Calculated properties

## gaseous GeH2Et⁺, singlet, cation of: ethyldihydridogermanium
ωB97X-D3(BJ) results
distance between the central Ge atom and a coordinating H atom: 1.524 angstrom
distance between the central Ge atom and a coordinating C atom: 1.906 angstrom
θ(C–Ge–H): 122 °
θ(H–Ge–H): 116 °

## gaseous GeH2⁻, doublet, anion of: germylene
ωB97X-D3(BJ) results
distance between the central Ge atom and a coordinating H atom: 1.615 angstrom
θ(H–Ge–H): 92 °

## the second transition state in the aqueous oxidation of the Ge-H bond of Ge(GeH3)F2-H (a cluster model of germanium) by H2O2, 3 further explicit waters, etchant at 1 mol/L, multistep oxidation; at this point: H-O forms, Ge-H breaks and O-O breaks
B3LYP-D4/C-PCM results
germanium–hydrogen separation along the bond to the leaving group: 1.617 angstrom
abs(ν_imag): 738 1/cm

## transition state in the aqueous cleavage of the Ge-H bond of Ge(SiH3)(OH)2-H (a cluster model of SiGe) by HF, 3 further explicit waters, etchant at 1 mol/L, direct path with no adduct; at this point: Ge-F forms, Ge-H breaks and H transfer
B3LYP-D4/C-PCM results
germanium–hydrogen separation along the bond to the leaving group: 1.838 angstrom
abs(ν_imag): 636 1/cm
d(Ge–F) of the forming bond: 1.875 angstrom
angle between the incoming and leaving groups at the reaction center: 176 °

## first transition state in the aqueous oxidation of the Ge-H bond of GeH(GeH3)F-H (a cluster model of germanium) by HO2⁻, 3 further explicit waters, etchant at 1 mol/L, multistep oxidation; at this point: Ge-O forms and 2 H transfers
B3LYP-D4/C-PCM results
germanium–hydrogen separation along the bond to the leaving group: 1.535 angstrom
abs(ν_imag): 738 1/cm
d(Ge–O) of the forming bond: 2.486 angstrom
angle between the incoming and leaving groups at the reaction center: 80 °

## gaseous GeH2Br2⁻, doublet, anion of: dibromogermane
ωB97X-D3(BJ) results
distance between the central Ge atom and a coordinating H atom: 1.552 angstrom
distance between the central Ge atom and a coordinating Br atom: 2.558 angstrom
θ(Br–Ge–Br): 158 °
smallest Br–Ge–H bond angle: 96 °
∠(Br–Ge–H)_max: 97 °
θ(H–Ge–H): 107 °

## gaseous GeH2(PMe3)⁺, doublet, cation of: dihydrido(trimethylphosphine)germanium
ωB97X-D3(BJ) results
distance between the central Ge atom and a coordinating H atom: 1.533 angstrom
Ge–P distance: 2.316 angstrom
θ(H–Ge–H): 116 °
θ(H–Ge–P): 107 °

## transition state in the aqueous cleavage of the Ge-H bond of GeH(SiH3)2-H (a cluster model of SiGe) by OH⁻, 3 further explicit waters, etchant at 1 mol/L, direct path with no adduct; at this point: Ge-O forms, Ge-H breaks and H transfer
B3LYP-D4/C-PCM results
germanium–hydrogen separation along the bond to the leaving group: 2.223 angstrom
abs(ν_imag): 1166 1/cm
d(Ge–O) of the forming bond: 1.903 angstrom
angle between the incoming and leaving groups at the reaction center: 179 °